Computed values

[r²SCAN] Pt5Ta4 (#139): ΔH_f = -0.55 eV/atom
[PBEsol] FeRuLa2Si4 (#38): ΔH_f = -0.78 eV/atom
[SevenNet-l3i5 (machine-learned potential)] ZrHf2GeS8 (#65): ΔH_f = -1.08 eV/atom
[PBEsol] Ag6Si2O7 (#12): ΔH_f = -1.12 eV/atom